First-principles data

formula, symmetry, case, functional, result
Pd3As2S8, #164, -, r2SCAN+rVV10, layer thickness between outermost atomic planes 9.17 Å; monolayer strain on release from the crystal 0.0 %; bulk interlayer spacing 7.44 Å; closest atomic contact between neighboring layers 3.47 Å
Ca2SrSe3, #164, "H in an interstitial position, in the growth environment that most promotes this defect", r2SCAN+rVV10 with HSE06 band edges, charge-state +1 formation energy (EF at the VB maximum) 0.60 eV; charge-state 0 formation energy (EF at the VB maximum) 2.54 eV; charge-state -1 formation energy (EF at the VB maximum) 3.72 eV
Sr6YFeB6O18, #148, "neutral O vacancy, 18f site at (0.05, 0.16, 0.39), O-rich conditions", r2SCAN+U, total magnetic moment change ΔM -2 μ_B
ordered Ba2AsBr0.75Cl0.25, #166, "neutral Ba vacancy, 18h site at (0.17, 0.83, 0.59), Ba-rich conditions", r2SCAN+rVV10, E_f (unrelaxed) 5.04 eV; total magnetic moment change ΔM 2 μ_B
CuBS2, I-42d, interstitial Cu, HSE06, (-/+) transition level above the valence band 2.22 eV; (-/+) transition level below the conduction band 0.55 eV
AgPSe4, #15, -, r2SCAN+rVV10, area-normalized exfoliation energy 13.8 meV/Å^2; exfoliation energy 43 meV per atom; exfoliation energy for a more favorable stacking order 15.3 meV/Å^2; monolayer ionization energy 5.80 eV; E_vac − E_CBM (monolayer) 4.81 eV
ordered BeSnAs1.5P0.5, #5, "(001) slab, top layer Sn, then As, from the bulk band edges", r2SCAN, ionisation energy 5.0 eV
Bi4Ca10O3, #139, "(001) slab, top layer CaBi, then O", r2SCAN+rVV10, workfunction 2.5 eV